Relaxed structures from a DFT study of one NH3 molecule in amorphous GeSe2

They can include metastable forms, forms that only their symmetry keeps from distorting, and reference structures, such as a clean host or a free molecule. Many lattices were held, and may come from another functional. Learned potentials proposed many of the starting structures, and made any amorphous part.

A cell of the film with one added NH3 (34 Ge, 3 H, 1 N and 68 Se atoms), relaxed in r2SCAN+rVV10:
106
Lattice="14.4029 -0.4137 -0.1666 -0.4284 14.7986 0.2895 -0.1702 0.2859 14.8278" pbc="T T T"
Ge 5.505 6.978 0.213
Se 5.312 4.594 0.488
Se 8.856 5.559 0.472
Se 9.081 12.841 0.81
Se 9.609 2.049 0.974
Se 0.592 12.762 0.974
Se 5.733 11.493 1.082
Ge 6.901 13.53 1.318
Se 12.695 5.185 1.434
Ge 3.385 8.284 1.925
Se 13.487 9.041 2.144
Se 5.654 7.843 2.448
Se 0.675 1.577 2.549
Se 1.829 6.637 2.61
Ge 5.047 4.441 2.851
Ge 12.491 7.026 2.913
Se 2.57 10.23 2.942
Se 7.43 0.017 3.03
Se 11.589 -0.101 3.076
Ge 4.462 11.644 3.068
Se 3.385 13.738 3.13
Se 4.54 2.101 3.157
Se 7.137 4.826 3.924
Se 10.361 7.317 3.974
Ge 2.295 2.161 4.105
Ge 3.262 5.572 4.123
Ge 13.797 0.009 4.242
Se -0.327 12.856 4.249
Se 5.991 11.139 4.826
Se 13.764 6.569 4.889
Ge 1.827 13.417 4.949
Ge 10.411 0.16 5.064
Se 11.367 3.613 5.249
Ge 6.714 13.36 5.183
Ge 6.338 1.885 5.347
Se 9.338 2.331 5.295
Se 1.851 4.136 5.323
Se 4.339 6.95 5.713
Ge 11.835 7.577 5.846
Se 2.278 0.652 5.927
Ge 6.093 5.321 6.019
Se 11.93 9.947 5.982
Se 8.883 12.964 6.05
Se 1.354 10.049 6.374
Se 2.737 11.911 6.589
Se 5.269 14.512 6.655
Se 12.182 0.507 6.785
Se 5.324 3.326 7.036
Se 7.91 6.402 7.102
Ge 13.81 10.312 7.421
Ge 11.756 4.298 7.526
Se 13.964 3.578 8.008
Se 11.43 6.626 7.967
Se 5.142 9.098 8.117
Se -0.149 13.024 8.128
Se 1.708 6.902 8.19
Ge 12.138 13.363 8.634
Se 10.571 11.645 8.72
Ge 10.826 1.136 8.768
Se 8.668 0.205 8.933
Ge 6.765 7.485 8.868
H 3.783 13.313 8.923
Se 6.832 11.534 8.958
Se 10.244 3.394 9.11
Ge 3.651 7.708 9.34
Se 13.338 9.302 9.516
H 2.796 12.364 9.84
Ge 8.712 12.747 9.763
N 3.655 12.916 9.855
Se 2.236 0.503 9.955
Se 5.24 6.061 10.009
Ge 0.585 8.042 9.969
H 4.431 12.268 10.004
Se 8.609 8.349 10.102
Se 12.449 0.084 10.173
Se 2.445 4.249 10.325
Ge 0.102 4.55 10.449
Se 6.025 0.094 10.84
Ge 7.396 10.246 10.909
Se 2.53 8.933 11.022
Se 13.692 6.158 11.167
Ge 1.854 2.261 11.511
Ge 3.344 14.552 11.887
Se 14.04 2.51 11.954
Se 8.666 11.938 11.997
Se 9.503 0.644 12.313
Se 5.652 9.522 12.344
Se -0.452 13.597 12.357
Se 7.149 3.547 12.472
Ge 7.175 1.157 12.609
Se 10.96 4.441 12.881
Se 3.283 12.407 12.985
Se 3.198 1.462 13.259
Se 7.013 7.8 13.434
Se 11.255 8.173 13.524
Se 0.398 9.94 13.526
Ge 1.032 12.26 13.643
Ge 8.945 3.832 14.007
Ge 12.909 13.175 14.338
Se 3.304 8.338 14.391
Se 11.327 11.426 14.41
Ge 10.145 0.423 14.578
Ge 10.982 6.095 14.583
Se 12.52 0.512 14.66
Se 6.087 0.777 14.674
Ge 12.798 9.585 14.671

A cell of the film with one added NH3 (34 Ge, 3 H, 1 N and 68 Se atoms), relaxed in r2SCAN+rVV10:
106
Lattice="14.4029 -0.4137 -0.1666 -0.4284 14.7986 0.2895 -0.1702 0.2859 14.8278" pbc="T T T"
Ge 5.497 6.91 0.222
Ge 12.953 9.126 0.252
Se 5.233 4.531 0.453
Se 8.72 5.378 0.456
Se 0.801 13.136 0.532
Se 8.968 12.711 0.615
Se 11.725 11.113 0.702
Se 9.618 1.945 0.864
Se 5.581 11.482 0.95
Ge 6.848 13.441 1.282
Se 12.52 4.883 1.482
Ge 3.376 8.218 1.952
Se 5.657 7.786 2.449
Se 13.635 8.56 2.432
Se 0.677 1.47 2.503
Se 1.857 6.545 2.652
Ge 5.097 4.353 2.82
Se 2.519 10.176 2.918
Se 11.604 -0.213 3.008
Se 7.453 -0.077 2.978
Ge 4.414 11.578 3.005
Se 4.574 2.014 3.109
Ge 12.442 6.632 3.076
Se 3.387 13.683 3.152
Se 7.231 4.806 3.772
Ge 2.317 2.066 4.045
Ge 3.337 5.489 4.115
Ge 13.824 -0.163 4.189
Se 10.374 7.164 4.154
Se -0.251 12.673 4.201
Se 5.975 11.058 4.72
Ge 10.421 0.012 4.999
Se 13.702 6.077 5.033
Ge 1.853 13.297 4.973
Ge 6.696 13.28 5.139
Ge 6.411 1.821 5.28
Se 9.363 2.186 5.276
Se 11.398 3.488 5.302
Se 1.927 4.029 5.303
Se 4.404 6.906 5.667
Se 2.25 0.57 5.873
Ge 6.228 5.327 5.882
Se 8.883 12.809 5.938
Ge 11.932 7.372 5.976
Se 12.253 9.727 5.973
Se 1.728 9.966 6.729
Se 2.86 12.01 6.747
Se 5.358 14.488 6.659
Se 12.186 0.347 6.75
Se 5.451 3.358 6.916
Se 7.994 6.458 7.001
Ge 11.777 4.145 7.586
Ge -0.379 10.576 7.695
Se 13.984 3.395 8.063
Se 11.499 6.466 8.107
Se 5.13 9.026 8.138
Se -0.091 12.917 8.136
Se 1.7 6.774 8.188
N 4.288 1.376 8.464
H 3.462 1.974 8.472
H 3.956 0.426 8.624
Se 10.589 11.453 8.562
Ge 12.146 13.183 8.558
Ge 10.835 0.954 8.753
Ge 6.783 7.403 8.798
Se 8.691 -0.014 8.871
Se 6.784 11.466 9.064
Se 10.268 3.209 9.152
H 4.855 1.627 9.272
Ge 3.677 7.563 9.311
Se 13.431 9.19 9.61
Ge 8.789 12.547 9.723
Se 5.285 5.905 9.892
Ge 0.631 7.878 10.027
Se 8.61 8.222 10.085
Se 12.425 -0.157 10.156
Se 2.439 4.002 10.436
Ge 0.094 4.384 10.491
Se 1.428 14.876 10.785
Ge 7.443 10.123 10.931
Se 2.595 8.674 11.093
Se 13.739 6.003 11.224
Se 5.446 14.518 11.332
Ge 1.742 2.11 11.718
Se 13.928 2.417 12.037
Se 8.898 11.714 11.954
Se 13.228 12.188 12.144
Se 9.416 0.553 12.211
Ge 3.22 14.467 12.281
Se 7.074 3.417 12.374
Se 5.691 9.446 12.363
Ge 7.101 1.031 12.6
Se 3.051 12.124 12.716
Se 10.873 4.489 12.816
Se 7.003 7.68 13.427
Se 3.246 1.512 13.466
Ge 0.817 11.988 13.498
Ge 8.886 3.722 13.908
Se 10.977 8.264 14.037
Se 0.4 9.674 13.965
Se 3.305 8.277 14.418
Ge 12.821 12.997 14.359
Ge 10.079 0.301 14.464
Se 12.452 0.375 14.488
Se 6.119 0.801 14.729
Ge 10.856 5.998 14.665

A cell of the film with one added NH3 (34 Ge, 3 H, 1 N and 68 Se atoms), relaxed in r2SCAN+rVV10:
106
Lattice="14.4688 0.1733 -0.3084 0.1747 14.6776 0.3222 -0.3135 0.3205 15.156" pbc="T T T"
Ge 10.203 3.588 0.074
Se 11.515 9.8 0.206
Ge 1.46 3.319 0.385
Se 0.728 5.605 0.529
Se 4.163 7.598 0.574
Ge 2.528 9.291 0.585
Se 6.263 12.66 0.561
Ge 14.318 1 0.892
Se 12.209 4.59 0.961
Ge 4.69 14.46 1.004
Ge 6.82 2.868 1.18
Se 8.084 9.973 1.549
Se 0.209 13.102 1.523
Se 10.279 13.184 1.503
H 13.443 8.601 1.58
Se 9.083 2.485 1.828
Se 6.323 5.116 1.889
Se 12.258 1.489 2
Se 5.533 1.266 2.294
Se 1.494 2.062 2.402
Ge 11.059 9.003 2.357
N 13.022 8.629 2.52
Se 9.877 7.011 2.694
Se 1.549 9.6 2.716
Ge 5.635 12.074 2.758
Ge 9.081 11.695 2.912
Se 3.671 13.341 2.944
H 13.29 7.736 2.984
H 13.501 9.377 3.036
Ge 11.529 5.353 3.106
Se 5.34 9.707 3.105
Ge 11.618 14.154 3.214
Se 13.734 5.736 3.97
Ge 6.269 4.622 4.218
Se 10.59 10.376 4.221
Ge 3.308 9.659 4.286
Se 7.413 12.643 4.283
Se 10.419 3.911 4.642
Se 13.218 13.024 4.569
Se 7.351 2.614 4.897
Se 10.107 14.852 4.915
Se 4.076 4.15 5.076
Se 7.266 6.557 5.268
Se 2.46 11.526 5.466
Se 14.279 9.357 5.569
Se 3.534 7.743 5.658
Se 4.401 0.179 5.853
Ge 13.45 7.138 5.893
Ge 5.287 2.357 6.046
Ge 11.722 13.783 6.287
Se 11.194 7.509 6.451
Ge 10.317 5.32 6.566
Ge 1.675 8.231 7.047
Se 10.587 11.831 7.134
Se 8.049 5.66 7.262
Se 12.565 0.58 7.44
Ge 3.107 11.434 7.729
Se 5.477 11.666 7.697
Se 0.614 6.216 7.764
Ge 3.24 0.269 7.931
Ge 10.432 1.764 7.946
Se 2.117 2.372 8.004
Se 11.682 4.087 8.15
Se 5.985 2.729 8.27
Se 1.713 13.287 8.295
Se 12.839 9.294 8.939
Se 2.276 9.546 8.927
Se 3.914 5.862 9.042
Ge 3.917 3.474 9.12
Ge 9.812 12.273 9.33
Ge 5.973 12.785 9.733
Se 8.106 13.918 9.707
Se 8.863 10.162 9.809
Se 9.864 6.895 10.225
Se 10.888 1.248 10.332
Se 4.512 14.539 10.339
Ge 11.186 4.95 10.453
Ge 11.993 7.873 10.637
Se 11.718 12.883 10.622
Ge 12.888 10.843 10.73
Se 7.807 3.69 10.875
Se 13.229 5.909 11.171
Ge 3.804 5.561 11.416
Ge 10.017 3.047 11.505
Se 3.69 3.192 11.462
Se 0.628 11.437 11.474
Se 5.588 11.366 11.593
Ge 7.843 10.774 11.872
Se 2.097 6.951 12.279
Se 11.918 9.453 12.387
Se 5.64 6.402 12.694
Ge 7.183 4.624 12.967
Se 8.95 12.393 13.246
Se 7.952 8.908 13.322
Se 10.464 2.219 13.668
Ge 0.585 11.387 13.828
Se 14.087 2.484 13.983
Se 6.381 2.691 14.025
Se 3.022 0.809 14.095
Se 8.914 5.757 14.14
Se 13.43 13.166 14.256
Se 3.289 4.065 14.635
Ge 2.489 6.313 14.58
Se 0.173 9.128 14.595
Ge 8.987 10.53 14.688
Se 2.775 11.663 14.663

A cell of the film with one added NH3 (34 Ge, 3 H, 1 N and 68 Se atoms), relaxed in r2SCAN+rVV10:
106
Lattice="14.4688 0.1733 -0.3084 0.1747 14.6776 0.3222 -0.3135 0.3205 15.156" pbc="T T T"
Ge 10.209 3.666 0.019
Ge 1.531 3.24 0.415
Se 0.775 5.505 0.548
Se 4.146 7.555 0.597
Se 11.575 9.079 0.588
Ge 2.455 9.203 0.617
Se 6.34 12.479 0.558
Se 12.223 4.692 0.812
Ge 14.403 0.883 0.945
Ge 4.813 14.384 0.946
Ge 6.857 2.893 1.187
Se 8.196 9.946 1.553
Se 10.321 13.078 1.56
Se 0.332 12.996 1.657
Se 12.251 1.444 1.823
Se 9.13 2.766 1.919
Se 6.114 5.072 1.923
Se 5.679 1.159 2.238
Se 1.574 1.974 2.434
Ge 10.155 8.734 2.473
Se 1.381 9.502 2.711
Ge 5.632 11.973 2.745
Se 9.402 6.542 2.798
Ge 11.554 5.543 2.917
Se 3.727 13.319 2.89
Se 5.269 9.627 3.072
Ge 9.11 11.7 3.054
Se 13.302 7.118 3.19
Ge 11.608 14.198 3.22
Ge 3.2 9.65 4.213
Ge 6.165 4.601 4.257
Se 10.414 10.152 4.349
Se 7.347 12.593 4.323
Se 9.914 0.257 4.565
Se 13.144 13.017 4.58
Se 11.464 3.958 4.687
Se 7.336 2.609 4.823
Se 3.986 4.015 5.077
Se 2.577 11.582 5.441
Ge 13.277 7.58 5.532
Se 14.286 9.722 5.535
Se 7.061 6.436 5.603
Se 3.437 7.777 5.624
Ge 5.308 2.303 6.045
Se 4.669 14.767 6.229
Ge 11.671 13.837 6.285
Ge 10.591 5.329 6.444
Se 11.088 7.627 6.425
Ge 1.531 8.298 6.947
Se 10.549 11.896 7.147
Se 8.298 5.25 7.155
Se 0.333 6.269 7.295
Se 12.554 0.664 7.383
Ge 3.102 11.358 7.742
Ge 10.459 1.946 7.841
Ge 3.257 0.21 7.943
Se 5.477 11.536 7.862
Se 2.121 2.31 7.976
Se 11.873 4.161 8.152
Se 5.993 2.759 8.261
Se 1.727 13.232 8.294
Se 2.208 9.474 8.902
Se 3.783 5.843 9
Se 12.82 9.36 9.023
Ge 3.897 3.464 9.091
Ge 9.789 12.359 9.347
Se 8.073 13.998 9.685
Ge 5.989 12.797 9.815
Se 8.888 10.241 9.89
H 13.353 2.103 9.976
Se 10.586 1.254 10.229
Se 9.915 6.887 10.219
Ge 11.341 4.958 10.438
Se 4.497 14.544 10.371
N 13.503 2.959 10.511
H -0.045 3.146 10.564
Se 11.712 12.986 10.607
Ge 11.955 7.948 10.73
Ge 12.851 10.931 10.784
Se 7.808 3.833 10.855
Se 13.268 6.044 11.248
Se 3.697 3.182 11.438
Ge 3.769 5.557 11.38
H 13.561 2.668 11.488
Ge 10.006 3.136 11.453
Se 0.573 11.566 11.549
Se 5.74 11.574 11.836
Ge 7.966 10.852 11.993
Se 2.086 6.931 12.303
Se 11.876 9.564 12.47
Se 5.582 6.44 12.674
Ge 7.189 4.724 12.952
Se 7.988 8.894 13.329
Se 9.305 12.261 13.428
Se 10.477 2.284 13.615
Ge 0.546 11.307 13.891
Se 3.194 0.682 13.994
Se 6.478 2.753 14.023
Se 8.941 5.844 14.086
Se -0.251 2.157 14.33
Se 0.18 9.012 14.517
Se 13.337 12.947 14.532
Se 3.336 4.007 14.612
Ge 2.517 6.251 14.583
Ge 9.326 10.284 14.689
Se 2.732 11.59 14.728

A cell of the film with one added NH3 (34 Ge, 3 H, 1 N and 68 Se atoms), relaxed in r2SCAN+rVV10:
106
Lattice="14.4688 0.1733 -0.3084 0.1747 14.6776 0.3222 -0.3135 0.3205 15.156" pbc="T T T"
Ge 10.196 3.678 0.074
Ge 1.486 3.219 0.317
Se 0.736 5.493 0.468
Se 4.119 7.55 0.505
Se 11.578 8.988 0.488
Ge 2.409 9.175 0.565
Se 6.366 12.506 0.556
Ge 14.356 0.893 0.855
Se 12.223 4.68 0.87
Ge 4.832 14.4 0.97
Ge 6.839 2.93 1.263
Se 8.223 9.88 1.533
Se 10.292 13.07 1.531
Se 0.265 13.006 1.616
Se 12.239 1.465 1.84
Se 6.069 5.121 1.924
Se 9.113 2.852 2.002
Se 5.684 1.167 2.295
Se 1.527 1.975 2.348
Ge 10.209 8.687 2.428
Se 1.357 9.436 2.682
Ge 5.639 11.955 2.721
Se 9.418 6.513 2.814
Se 3.741 13.313 2.886
Ge 11.557 5.503 2.987
Se 5.246 9.603 2.976
Ge 9.123 11.641 3.015
Se 13.306 7.083 3.223
Ge 11.569 14.207 3.185
Ge 3.198 9.624 4.148
Ge 6.186 4.71 4.267
Se 10.507 10.143 4.277
Se 7.363 12.487 4.325
Se 9.849 0.299 4.504
Se 13.083 13.047 4.601
Se 7.412 2.74 4.799
Se 11.498 3.951 4.8
Se 4.035 4.07 5.118
Se 2.615 11.575 5.37
Se 14.293 9.71 5.526
Se 7.096 6.544 5.616
Ge 13.284 7.562 5.559
Se 3.475 7.796 5.616
Ge 5.408 2.368 6.024
Se 4.863 14.803 6.209
Ge 11.57 13.903 6.25
Ge 10.586 5.339 6.525
Se 11.097 7.628 6.45
Ge 1.564 8.306 6.926
Se 10.437 11.936 7.11
Se 8.273 5.328 7.193
Se 0.384 6.268 7.291
Se 12.483 0.667 7.391
Ge 3.194 11.401 7.658
Se 5.56 11.582 7.843
Ge 3.405 0.289 7.881
Se 2.225 2.351 7.888
H 12.883 11.645 7.852
Ge 10.407 1.903 8.077
Se 1.871 13.337 8.134
Se 6.07 2.781 8.252
Se 11.75 4.178 8.334
H 0.028 11.207 8.486
N 13.642 11.83 8.518
H 13.776 12.843 8.583
Se 2.228 9.559 8.857
Se 3.854 5.873 8.974
Ge 3.967 3.497 9.052
Se 12.98 8.982 9.172
Ge 9.752 12.35 9.354
Se 8.092 14.027 9.697
Ge 6.003 12.846 9.822
Se 8.813 10.239 9.862
Se 10.927 1.296 10.414
Se 9.825 7.005 10.351
Ge 13.02 10.995 10.432
Se 4.518 14.592 10.36
Ge 11.081 5.034 10.622
Se 11.598 12.921 10.694
Se 7.74 3.565 10.932
Ge 11.937 7.927 11.006
Ge 3.786 5.551 11.35
Se 3.743 3.178 11.389
Se 0.65 11.629 11.541
Ge 9.974 3.061 11.588
Se 13.039 5.901 11.612
Se 5.71 11.6 11.817
Ge 7.928 10.843 11.988
Se 2.063 6.892 12.226
Se 11.895 9.758 12.435
Se 5.612 6.399 12.652
Ge 7.173 4.646 12.964
Se 7.942 8.868 13.295
Se 9.227 12.247 13.455
Se 10.446 2.235 13.751
Se 14.172 2.313 13.914
Ge 0.494 11.293 13.86
Se 3.207 0.704 14.021
Se 8.956 5.803 14.028
Se 6.463 2.729 14.118
Ge 2.483 6.237 14.514
Se 0.138 8.995 14.451
Se 13.265 12.903 14.512
Se 3.313 3.996 14.564
Ge 9.326 10.225 14.638
Se 2.667 11.591 14.741

A cell of the film with one added NH3 (34 Ge, 3 H, 1 N and 68 Se atoms), relaxed in r2SCAN+rVV10:
106
Lattice="14.4688 0.1733 -0.3084 0.1747 14.6776 0.3222 -0.3135 0.3205 15.156" pbc="T T T"
Ge 10.179 3.657 0.066
Ge 1.402 3.396 0.189
Se 0.597 5.655 0.171
Se 4.097 7.592 0.433
Se 6.402 12.49 0.542
Se 11.607 9.017 0.613
Ge 2.463 9.289 0.571
Se 12.216 4.653 0.842
Ge 4.825 14.368 0.936
Ge 14.444 1.027 0.987
Ge 6.797 2.915 1.23
Se 8.238 9.935 1.557
Se 10.361 13.085 1.578
Se 0.31 13.137 1.721
Se 12.314 1.516 2.021
Se 9.076 2.803 1.968
Se 6.015 5.081 1.959
Se 5.659 1.138 2.26
Se 1.553 2.32 2.282
Ge 10.162 8.684 2.486
Se 1.421 9.521 2.693
Ge 5.687 11.942 2.716
Se 9.417 6.488 2.825
Se 3.757 13.244 2.857
Ge 11.578 5.504 2.952
Se 5.311 9.582 2.998
Ge 9.164 11.678 3.062
Se 13.34 7.067 3.204
Ge 11.615 14.214 3.263
Ge 3.262 9.604 4.169
H 1.897 0.318 4.349
Ge 6.141 4.614 4.291
Se 7.378 12.54 4.323
Se 10.442 10.098 4.354
N 1.104 14.725 4.485
Se 9.869 0.282 4.568
H 0.326 0.711 4.652
Se 11.5 3.928 4.738
Se 12.958 12.846 4.658
Se 7.347 2.628 4.809
H 0.954 13.825 4.939
Se 3.989 3.99 5.157
Se 2.703 11.529 5.442
Ge 13.328 7.54 5.545
Se 14.343 9.682 5.54
Se 7.06 6.448 5.624
Se 3.473 7.721 5.573
Ge 5.345 2.265 6.049
Se 4.723 14.72 6.231
Ge 11.538 13.798 6.323
Ge 10.596 5.31 6.467
Se 11.14 7.601 6.454
Ge 1.596 8.255 6.935
Se 8.296 5.246 7.164
Se 10.367 11.884 7.162
Se 0.39 6.234 7.303
Se 12.494 0.585 7.408
Ge 3.183 11.321 7.755
Se 2.144 2.27 7.938
Ge 10.42 1.838 8.026
Se 5.553 11.545 7.956
Se 11.763 4.11 8.24
Se 6.028 2.668 8.27
Se 1.769 13.182 8.261
Ge 3.455 14.855 8.257
Se 3.88 5.807 8.862
Se 2.309 9.412 8.891
Ge 3.928 3.431 9.042
Se 12.866 9.331 9.02
Ge 9.74 12.335 9.393
Se 8.093 14.02 9.779
Se 8.823 10.227 9.936
Ge 5.997 12.842 9.903
Se 9.849 6.969 10.209
Se 10.963 1.309 10.386
Se 4.455 14.551 10.404
Ge 11.145 5.012 10.5
Se 11.692 12.944 10.6
Ge 11.966 7.93 10.71
Ge 12.871 10.916 10.781
Se 7.792 3.612 10.896
Ge 3.813 5.598 11.249
Se 13.182 5.964 11.246
Se 3.69 3.231 11.391
Se 0.558 11.643 11.528
Ge 10.016 3.074 11.557
Se 5.753 11.633 11.933
Se 2.13 7.042 12.054
Ge 7.961 10.846 12.06
Se 5.648 6.441 12.545
Se 11.894 9.528 12.455
Ge 7.169 4.661 12.933
Se 7.986 8.874 13.37
Se 9.367 12.223 13.457
Se 10.419 2.229 13.726
Ge 0.569 11.446 13.887
Se 3.191 0.681 14
Se 14.138 2.331 13.952
Se 8.941 5.797 14.037
Se 6.378 2.762 14.073
Ge 2.413 6.388 14.357
Se 3.255 4.17 14.484
Se 0.175 9.15 14.487
Se 13.402 13.105 14.542
Ge 9.373 10.24 14.706
Se 2.762 11.687 14.721

A cell of the film with one added NH3 (34 Ge, 3 H, 1 N and 68 Se atoms), relaxed in r2SCAN+rVV10:
106
Lattice="14.4688 0.1733 -0.3084 0.1747 14.6776 0.3222 -0.3135 0.3205 15.156" pbc="T T T"
Ge 10.188 3.677 0.078
H 6.621 7.821 0.06
Ge 1.483 3.248 0.273
Se 0.653 5.497 0.339
H 7.869 6.773 0.319
Se 4.011 7.519 0.605
Se 11.544 8.965 0.586
Ge 2.398 9.24 0.629
Se 6.367 12.427 0.561
N 7.369 7.574 0.709
Se 12.174 4.777 0.835
Ge 14.383 0.946 0.855
Ge 4.814 14.314 0.943
Ge 6.797 2.842 1.26
H 6.919 7.235 1.558
Se 8.236 9.982 1.601
Se 0.276 13.057 1.613
Se 10.391 13.199 1.56
Se 12.303 1.568 1.878
Se 9.07 2.912 2.013
Se 5.788 4.893 2.034
Se 5.693 1.042 2.27
Se 1.577 2.033 2.312
Ge 10.158 8.736 2.514
Se 1.38 9.559 2.745
Ge 5.698 11.949 2.772
Se 3.743 13.231 2.883
Ge 11.601 5.548 2.997
Se 9.455 6.55 3.029
Ge 9.197 11.753 3
Se 5.308 9.598 3.097
Se 13.359 7.111 3.236
Ge 11.664 14.296 3.23
Ge 3.231 9.631 4.219
Se 10.551 10.235 4.295
Se 7.427 12.59 4.326
Ge 6.071 4.52 4.361
Se 9.983 0.323 4.603
Se 13.241 13.125 4.56
Se 7.286 2.535 4.848
Se 11.574 3.952 4.762
Se 3.917 3.936 5.238
Se 2.641 11.545 5.492
Ge 13.305 7.573 5.576
Se 3.431 7.714 5.579
Se 14.324 9.714 5.591
Se 7.007 6.359 5.674
Ge 5.279 2.199 6.09
Se 4.63 14.677 6.248
Ge 11.791 13.932 6.285
Ge 10.613 5.328 6.471
Se 11.115 7.626 6.475
Ge 1.573 8.256 6.961
Se 10.765 11.934 7.124
Se 8.317 5.164 7.16
Se 0.355 6.245 7.33
Se 12.661 0.723 7.43
Ge 3.173 11.311 7.793
Se 2.094 2.252 8.01
Se 5.553 11.498 7.95
Ge 10.536 1.846 8.088
Se 6.004 2.681 8.28
Se 11.773 4.168 8.275
Ge 3.399 14.837 8.284
Se 1.743 13.143 8.355
Se 3.815 5.775 8.941
Se 2.321 9.384 8.917
Se 12.85 9.343 9.014
Ge 3.899 3.398 9.086
Ge 9.875 12.447 9.252
Se 8.161 14.107 9.436
Se 8.943 10.354 9.819
Ge 6.09 12.904 9.797
Se 9.825 7.023 10.197
Se 11.15 1.381 10.444
Se 4.514 14.552 10.372
Ge 11.101 5.06 10.521
Se 11.737 13.018 10.623
Ge 11.946 7.97 10.724
Ge 12.87 10.948 10.758
Se 7.803 3.444 10.911
Ge 3.789 5.533 11.322
Se 13.128 5.999 11.311
Se 3.704 3.165 11.438
Se 0.604 11.546 11.518
Ge 10.062 3.079 11.593
Se 5.954 11.812 11.891
Ge 8.145 10.977 11.966
Se 2.12 6.968 12.184
Se 11.884 9.586 12.449
Se 5.667 6.362 12.569
Ge 7.179 4.57 12.903
Se 8.091 8.961 13.181
Se 9.495 12.264 13.495
Se 10.496 2.244 13.769
Se 14.196 2.311 13.886
Se 9.008 5.739 13.887
Ge 0.547 11.336 13.861
Se 3.192 0.639 14.003
Se 6.447 2.683 14.103
Se 3.309 4.071 14.54
Ge 2.425 6.283 14.47
Se 0.142 9.055 14.517
Se 13.334 12.991 14.466
Ge 9.329 10.254 14.709
Se 2.726 11.601 14.724

A cell of the film with one added NH3 (34 Ge, 3 H, 1 N and 68 Se atoms), relaxed in r2SCAN+rVV10:
106
Lattice="14.4688 0.1733 -0.3084 0.1747 14.6776 0.3222 -0.3135 0.3205 15.156" pbc="T T T"
Ge 1.23 3.511 0.189
Ge 10.088 3.537 0.173
Se 0.509 5.802 0.239
Se 4.019 7.75 0.438
Se 5.932 13.187 0.382
Ge 2.366 9.432 0.63
Ge 4.111 0.119 0.685
Ge 14.115 1.172 0.731
H 8.217 7.156 0.704
Se 7.769 10.782 0.734
Se 12.164 4.577 0.838
Se 11.246 8.711 0.777
Se 14.584 13.46 1.079
Ge 6.64 3.008 1.32
H 7.453 8.555 1.259
N 7.987 7.717 1.54
Se 10.541 12.828 1.516
Se 12.095 1.487 1.993
Se 8.902 2.669 2.031
Se 5.879 5.187 2.112
H 7.397 7.092 2.116
Se 1.206 2.322 2.251
Se 5.184 1.498 2.357
Ge 9.695 8.185 2.479
Ge 5.432 12.412 2.568
Ge 8.812 11.705 2.678
Se 1.376 9.624 2.765
Se 5.218 10.012 2.779
Se 3.408 13.546 2.939
Ge 11.894 5.247 3.083
Se 13.618 6.844 3.233
Ge 11.628 14.077 3.203
Se 9.718 6.074 3.486
Se 7.304 12.993 3.968
Ge 3.284 9.82 4.138
Se 9.369 9.832 4.1
Ge 6.133 4.635 4.425
Se 13.224 12.948 4.537
Se 7.322 2.61 4.824
Se 11.893 3.67 4.864
Se 10.076 14.751 4.875
Se 3.998 4.052 5.331
Se 3.725 7.915 5.47
Se 2.646 11.655 5.499
Ge 13.591 7.363 5.558
Se 7.176 6.394 5.782
Se 0.006 9.393 5.877
Ge 5.361 2.278 6.137
Ge 11.7 13.667 6.235
Se 4.777 14.735 6.28
Ge 10.833 5.133 6.46
Se 11.462 7.402 6.587
Ge 1.826 8.227 6.891
Se 10.723 11.598 6.931
Se 8.511 5.095 7.15
Se 0.77 6.129 7.244
Se 12.477 0.449 7.452
Ge 3.271 11.329 7.76
Se 5.646 11.499 7.844
Ge 10.386 1.663 8.093
Se 2.243 2.241 8.059
Se 6.118 2.722 8.326
Se 11.812 3.866 8.314
Ge 3.577 14.84 8.336
Se 1.907 13.162 8.449
Se 2.463 9.379 8.872
Se 3.956 5.821 8.953
Se 13.061 9.074 9.003
Ge 4.012 3.445 9.136
Ge 9.936 12.098 9.093
Se 8.326 13.851 9.354
Se 8.986 10.028 9.7
Ge 6.216 12.782 9.756
Se 9.978 6.791 10.214
Se 11.83 12.723 10.391
Se 4.756 14.519 10.385
Se 10.887 1.129 10.484
Ge 11.211 4.809 10.54
Ge 12.125 7.695 10.692
Ge 12.962 10.68 10.727
Se 7.771 3.599 10.99
Ge 3.793 5.624 11.335
Se 13.289 5.7 11.254
Se 3.7 3.255 11.476
Se 0.65 11.402 11.455
Ge 9.989 2.943 11.624
Ge 8.305 10.754 11.847
Se 6.134 11.657 11.835
Se 2.079 7.069 12.091
Se 11.933 9.313 12.394
Se 5.626 6.473 12.631
Ge 7.105 4.656 13.002
Se 8.124 8.829 13.204
Se 9.917 11.991 13.157
Se 10.252 2.088 13.817
Se 13.789 2.693 13.831
Ge 0.497 11.461 13.8
Se 2.576 1.067 14.099
Se 8.915 5.727 14.136
Se 6.239 2.812 14.171
Se 13.296 13.239 14.169
Ge 2.338 6.489 14.425
Se 3.107 4.234 14.55
Se 0.056 9.246 14.598
Ge 9.314 10.269 14.672
Se 2.634 11.809 14.721
